Computed values

[the study of doping limits (r2SCAN, against HSE06's band edges)] MgTa2N4 (Cmcm): n-type doping limit below the CBM = -0.60 eV, Fermi-level limit for hole doping, measured upward from the top of the valence band = 1.42 eV, max(n-type doping limit below CBM, p-type doping limit above VBM) = 1.42 eV
[the study of doping limits (r2SCAN, against HSE06's band edges)] BaCuSF (P4/nmm): n-type doping limit below the CBM = 1.86 eV
[the study of doping limits (r2SCAN+rVV10, against HSE06's band edges)] B₃AsP₂ (Cc): n-type doping limit below the CBM = -0.42 eV, Fermi-level limit for hole doping, measured upward from the top of the valence band = -0.89 eV
[the study of doping limits (r2SCAN, against HSE06's band edges)] AgAu₆Sc₇O₁₄ (P6₃/m): n-type doping limit below the CBM = 1.94 eV, Fermi-level limit for hole doping, measured upward from the top of the valence band = -1.33 eV
[the study of doping limits (r2SCAN, against HSE06's band edges)] ordered BaSn₀.₅Si₀.₅As₂ (C2/c): n-type doping limit below the CBM = 0.36 eV
[the study of doping limits (r2SCAN+rVV10, against HSE06's band edges)] KNbSe2 (Cm): n-type doping limit below the CBM = 0.54 eV
[the study of doping limits (r2SCAN, against HSE06's band edges)] YSeF (Cmcm): n-type doping limit below the CBM = -0.12 eV, Fermi-level limit for hole doping, measured upward from the top of the valence band = 0.11 eV
[the study of doping limits (r2SCAN+rVV10, against HSE06's band edges)] RbAuSe (Cmcm): n-type doping limit below the CBM = 0.98 eV